First-principles data

We ran r²SCAN on tetragonal ordered In0.5Ga0.5Sn [P4/mmm] and found that its R(450 nm) is 86 %, its R(550 nm) is 86 %, its R(633 nm) is 86 % and its R(650 nm) is 86 %.
When orthorhombic Mg-Rh-Zn compound MgRhZn [Amm2] is calculated with r²SCAN, the R(450 nm) is 50 %, the R(550 nm) is 56 %, the R(633 nm) is 59 % and the R(650 nm) is 59 %.